Computed values

PBEsol run on Mg2Be2ZnTe5 (magnesium beryllium zinc telluride) [R3m] finished: density of states within about 0.2 eV of the Fermi energy = 0.253 states/eV per atom
WC run on ordered NiGe0.5Si0.5 [P4/nmm], +3% (001) biaxial strain finished: density of states within about 0.2 eV of the Fermi energy = 0.322 states/eV per atom
WC run on Ag-Pb compound Ag7Pb [Fm-3m] (remark: doubtful: the k-mesh, or the interpolation on it, may be too coarse) finished: density of states within about 0.2 eV of the Fermi energy = 0.287 states/eV per atom
PBEsol run on Au-Zn compound AuZn2 [Immm] finished: density of states within about 0.2 eV of the Fermi energy = 0.258 states/eV per atom, Fermi velocity averaged over the Fermi surface = 11.91 10⁵ m/s, G_Hill = 21.10 GPa, Hill-averaged Young's modulus = 59.78 GPa, Poisson's ratio (Voigt–Reuss–Hill average) = 0.416, longitudinal sound speed in the polycrystalline material = 3.486 km/s
PBEsol run on V-Cu compound VCu8 [I4/mmm] finished: density of states within about 0.2 eV of the Fermi energy = 0.741 states/eV per atom, spin polarization near the Fermi level = 33.48 %, largest local spin magnetic moment μ_spin = 1.735 μB
PBEsol run on BiTiF6 (bismuth titanium fluoride) [R-3] finished: density of states within about 0.2 eV of the Fermi energy = 0.843 states/eV per atom, spin polarization near the Fermi level = 99.99 %, largest local spin magnetic moment μ_spin = 0.858 μB
MS-B86bl run on IrMoO5 [Amm2], at 4 GPa finished: density of states within about 0.2 eV of the Fermi energy = 0.242 states/eV per atom
r2SCAN run on WTa4C5 (tungsten tantalum carbide) [R3m] finished: density of states within about 0.2 eV of the Fermi energy = 0.330 states/eV per atom